Calculated properties

At the MACE-MPA-0 (machine-learned potential) level, a sheet of Cr2O2BrCl shows an energy of mixing from CrOBr and CrOCl as such sheets of 0.044 meV/atom.